Simulation summary

Calculations on monoclinic Al5P2As3 [C2, #5] with r2SCAN meta-GGA yield a D_calc of 3.196 g cm⁻³, a mean nearest-neighbour distance of 2.401 angstrom, a lattice parameter a of 12.51 angstrom, a cell length b of 5.597 angstrom, a unit cell dimension c of 8.847 angstrom and a lattice angle β of the conventional cell of 135.0 °. With HSE06 hybrid DFT, we obtain for monoclinic Ti2LaKO6 [C2/m, #12] (+2% uniaxial deformation along [010]) a calculated bandgap energy of 5.2 eV. With GGA-PBEsol, we obtain for tetragonal Ge5Si3 [P-4m2, #115] a calculated bandgap energy of 0.3 eV. Calculations on orthorhombic Ni5Ti [Cmmm, #65] with HSE06 hybrid DFT yield a formation energy from the elements of -0.2 eV atom⁻¹. With GGA-PBEsol, we obtain for KCa4Sb3 [P4/mmm] a mean atomic volume of 38 Å^3/atom. With SevenNet-0 (machine-learned potential), we obtain for Ag3NbS2TeSe [Cm] (+2% biaxial strain in the (001) plane) a mean atomic volume of 31 Å^3/atom. Calculations on tetragonal B5N4Sb [I-4, #82] with GFN1-xTB (tight binding) yield a C13 of 155.7 GPa, a C33 of 460.7 GPa, a C44 of 219.2 GPa, a Voigt-Reuss-Hill Poisson ratio ν_VRH of 0.221, a hardness (Vickers, empirical estimate) of 24.86 GPa and a polycrystalline longitudinal elastic wave velocity v_l of 9.695 km/s. With r²SCAN+rVV10, we obtain for trigonal germanium ditelluride [P-3m1, #164] (at the lattice parameters of SiTe2) (remark: without LO-TO splitting) a highest-frequency Γ mode without LO–TO splitting of 157 cm-1. Calculations on LaPdSi [I41md] with PET-OMat-S (machine-learned potential) yield a G_VRH of 19.73 GPa, a Hill-averaged Young's modulus of 54.95 GPa, a C11 of 103.2 GPa, a C12 of 67.15 GPa, a C13 of 77.57 GPa and a C33 of 124.9 GPa. With PET-OMAD-S (machine-learned potential), we obtain for chalcopyrite SnMgAs2 [I-42d, #122] a mean atomic volume of 28 Å^3/atom. With HSE06 hybrid DFT, we obtain for Al2AsSb [R-3m] (remark: doubtful: it includes the strain energy of another functional's geometry) a formation energy from the elements of -0.1 eV atom⁻¹. Calculations on V3In [Pm-3n] with GGA-PBEsol (remark: without LO-TO splitting) yield a highest-frequency Γ mode without LO–TO splitting of 251 cm-1. Calculations on Ca3La4O9 [R32] with DFT-LDA yield a conduction-band effective mass of 0.51 m₀. With GW (G0W0@r²SCAN), we obtain for trigonal Sn2TiHfC4 [P3m1, #156] a calculated E_g (direct) of 1.835 eV. With GGA-PBEsol, we obtain for tetragonal CdAuBaGe2 [I-4m2, #119] a room-temperature resistivity of 25 micro-ohm cm. With r2SCAN meta-GGA, we obtain for tetragonal AlCuOs [P4/nmm, #129] a calculated bandgap energy of 0.0 eV. Calculations on cubic ScLuLa6O2 [Fm-3m, #225] with r2SCAN meta-GGA yield a formation energy from the elements of -1.2 eV atom⁻¹. Calculations on TeSe3O8 [Ama2] (-2% uniaxial strain along [010]) with PET-OMat-S+D3(BJ) (machine-learned potential) (remark: without LO-TO splitting) yield a highest-frequency Γ mode without LO–TO splitting of 861 cm-1. With MACE-MPA-0 (machine-learned potential), we obtain for Ba2AgCuBi2 [P-6m2] a lowest q = 0 optical phonon frequency ν_opt (minus sign if imaginary) of 45.70 cm-1. With HLE16, we obtain for NaLi3ZrSe4 [P-43m] (remark: doubtful) a hole conductivity effective mass (directional harmonic mean) of 2.535 m₀. Calculations on stannite Cu2HgGeS4 [I-42m] (+1% biaxial strain in the (110) plane) with r2SCAN meta-GGA yield a lattice parameter a of 5.513 angstrom, a unit cell dimension c of 10.60 angstrom, a D_calc of 5.449 g cm⁻³, a mean nearest-neighbour distance of 2.312 angstrom, a shortest Hg nearest-neighbour distance of 2.573 angstrom and a longest Hg–X distance (X = first-shell neighbor) of 2.579 angstrom. As measured, unstrained Cu2HgGeS4 (low-temperature tetragonal, I-42m) has a density of 5.5339 g/cm³ (calculated from X-ray cell). As measured, unstrained Cu2HgGeS4 (stannite, I-42m) has a = 5.49, c = 10.55 Å (300 K). Calculations on rutile plumbic oxide with r2SCAN meta-GGA yield a lowest q = 0 optical phonon frequency ν_opt (minus sign if imaginary) of 45.56 cm-1. Calculations on monoclinic Zn2Mg4S4TeSe [Cm, #8] ([001], [010] shear strain component = +4.5%) with HSE06 hybrid DFT yield a calculated bandgap energy of 3.4 eV. With r2SCAN meta-GGA, we obtain for trigonal ZnMg5O6 [P-3m1, #164] ((0001)-plane biaxial strain: +2.25%, cell clamped out of plane) an elastic strain energy of 11.85 meV atom⁻¹ and a mean biaxial stress (tension positive) of 8.995 GPa.